Computed values

HSE06 on r2SCAN geometries gives an H atom (of a hydroxyl; nearest O at 0.966 and 2.65 Å; its O has Ga at 1.89 Å (which has 4 O), Zn at 2.02 Å (4 O)) at an O vacancy holding two H (charge +2; as one H on metal and a hydroxyl; the missing O was bonded to 2 In and 1 Zn; nearest metals In at 2.0 Å, Zn at 2.5 Å, Zn at 2.8 Å, Zn at 3.7 Å and Ga at 4.0 Å) in a-InGaZnO4 (low density, 4.75 g/cc) (remark: such values missed their lab check, which had only other elements; a learned potential made the glass; includes a lasting rearrangement of the glass) a C_Q(²H) of 0.300 MHz and an EFG asymmetry parameter η of 0.05.